Computed values

[r2SCAN+SOC] BaAg₂SiS₂Te₂(100) surface [C2], thickness t = 7.1 Å (remark: doubtful: it includes the strain energy of another functional's geometry): surface formation energy = 0.24 J/m²